## α-cristobalite SiO2(101) with 4.9 single silanols per nm², band of the O-H stretch of OH bonded to Si (one mode per cell) at the reacting site after the step O-HfCl3* + N2H4 → O-HfCl2(NHNH2)* + HCl (earlier: HfCl4 binds at O-H and loses Cl as HCl), 1.6 nm² cell
PBEsol results
remark: not checked against measurements; the product may have lower forms; rough, from few k-points
IR intensity per cell summed over both in-plane directions: 370 km/mol

## otherwise H-passivated (110) surface of Si, band of the antisymmetric Si-H stretch of SiH3 bonded to Ge (one mode per cell) at the reacting site before the step SiH3* → SiH* + H2(g) (at two bonded surface atoms (Ge-SiH3 and Ge-H)), 1.3 nm² cell
PBEsol results
remark: not checked against measurements; rough, from few k-points
IR intensity per cell summed over both in-plane directions: 110 km/mol